Computed values

crystal; space group; system; functional; remark; result
BaMgAg2In2; P-3m1; Pb atom occupying an In lattice site (Pb(In)), dopant: Pb, 25%; DFT-LDA; -; mean density of states in a window of roughly ±0.4 eV centred on EF 0.475 states/eV per atom
TiNb3Co7Cu; Cm; -; r2SCAN meta-GGA; -; mean density of states in a window of roughly ±0.4 eV centred on EF 1.284 states/eV per atom
ZrPd3; Pm-3m; neutral Pd antisite on the Zr site (Pd(Zr)), 32-atom supercell; DFT (PBEsol); doubtful: the average over energy may be far from the value at the Fermi level itself, and can even change the other way; mean density of states in a window of roughly ±0.4 eV centred on EF 0.317 states/eV per atom
CaMgCu; P2_1/c; In atom occupying a Mg lattice site (In(Mg)), 1 of 8 replaced; r2SCAN meta-GGA; -; mean density of states in a window of roughly ±0.4 eV centred on EF 0.523 states/eV per atom
Pt4NiCu11; Fmmm; neutral Pt antisite on the Cu site (Pt(Cu)) (site 5 of 5), 32-atom supercell; AM05; -; mean density of states in a window of roughly ±0.4 eV centred on EF 0.716 states/eV per atom
Ta3CN2; P-6m2; -; HSE06 hybrid DFT; -; mean density of states in a window of roughly ±0.4 eV centred on EF 0.296 states/eV per atom
Ca4MgIn3; R-3m; -; MS-B86bl; -; mean density of states in a window of roughly ±0.4 eV centred on EF 0.487 states/eV per atom
Si3C4; Imm2; B atom occupying a C lattice site (B(C)) (site 6 of 8), dopant: B, 12.5%; vdW-DF2; -; mean density of states in a window of roughly ±0.4 eV centred on EF 0.052 states/eV per atom
CrNi14Ga; P4/mmm; neutral vacancy on the Ni sublattice (V(Ni)) (site 1 of 5), 32-atom supercell; mBEEF; -; "mean density of states in a window of roughly ±0.4 eV centred on EF 0.946 states/eV per atom; DOS spin polarization near EF -36.64 %; net μ_spin per cell 21.82 μB; highest spin moment of any atom 2.899 μB"
PtCoO2; R-3m; vanadium atom occupying a Pt lattice site, 1 of 7 replaced; optB88-vdW; -; "mean density of states in a window of roughly ±0.4 eV centred on EF 0.321 states/eV per atom; DOS spin polarization near EF 34.26 %; net μ_spin per cell 2.221 μB; highest spin moment of any atom 1.788 μB"
Co2Si; Pnma; Ge substituting for Co (site 1 of 2), 1 in 16; DFT (PBEsol); -; "mean density of states in a window of roughly ±0.4 eV centred on EF 0.850 states/eV per atom; DOS spin polarization near EF -4.30 %; net μ_spin per cell 2.083 μB; highest spin moment of any atom 0.232 μB"
gray antimony (Sb); -; substitutional Au dopant (Au(Sb)), 1 of 32 replaced; HSE06 hybrid DFT; -; mean density of states in a window of roughly ±0.4 eV centred on EF 0.233 states/eV per atom
Fe2Ga2S5; P63/mmc; -; r2SCAN+rVV10; not the ground state; "mean density of states in a window of roughly ±0.4 eV centred on EF 0.481 states/eV per atom; DOS spin polarization near EF -96.48 %; highest spin moment of any atom 3.577 μB"
V2AlC MAX phase; P6_3/mmc; -; WC; -; mean density of states in a window of roughly ±0.4 eV centred on EF 0.547 states/eV per atom
TaSnSe2; P-6m2; Sb atom occupying a Sn lattice site (Sb(Sn)), 1 of 9 replaced; DFT (PBEsol); -; mean density of states in a window of roughly ±0.4 eV centred on EF 0.359 states/eV per atom
PtPd2In; P4/mmm; Au atom occupying a Pd lattice site (Au(Pd)), dopant: Au, 12.5%; DFT (PBEsol); -; mean density of states in a window of roughly ±0.4 eV centred on EF 0.683 states/eV per atom
Sr2PdAg; P4/mmm; -; HISS; -; mean density of states in a window of roughly ±0.4 eV centred on EF 0.420 states/eV per atom
HfSi2; C2/c; Ag substituting for Hf, 1 in 10; r2SCAN meta-GGA; -; mean density of states in a window of roughly ±0.4 eV centred on EF 0.212 states/eV per atom
Li2CuAs; P-3m1; Zn atom occupying a Li lattice site (Zn(Li)), 1 of 36 replaced; r2SCAN meta-GGA; -; mean density of states in a window of roughly ±0.4 eV centred on EF 0.071 states/eV per atom
Zr6NO; P-31c; F substituting for O, 1 in 4; DFT-LDA; -; mean density of states in a window of roughly ±0.4 eV centred on EF 0.720 states/eV per atom
Ti2TaSb; P42/mmc; neutral Ta-on-Sb antisite, 32-atom cell; rev-vdW-DF2; -; mean density of states in a window of roughly ±0.4 eV centred on EF 1.221 states/eV per atom
ScCu9In2; C2/m; -; r2SCAN meta-GGA; -; mean density of states in a window of roughly ±0.4 eV centred on EF 0.461 states/eV per atom
ScZrPd4Ga2; P-6m2; neutral Zr interstitial, 32-atom cell; MS1; -; mean density of states in a window of roughly ±0.4 eV centred on EF 0.475 states/eV per atom
Ag2Al; P2/m; Hg atom occupying an Ag lattice site (Hg(Ag)) (next to 10 Ag and 2 Al), 1 of 16 replaced; DFT-LDA; -; mean density of states in a window of roughly ±0.4 eV centred on EF 0.259 states/eV per atom